| crystal | case | functional | remark | stable charge q between the valence and conduction band edges of a-In2O3 [e] |
|---|---|---|---|---|
| H interstitial near the amorphous HfO2/amorphous In2O3 interface | on the a-In2O3 side, 0.9 Å from interface 1, bonds: 1 O at charge +1, 2 In at charge -1 | HISS | one site in one model; shallow levels aren't counted | 1 |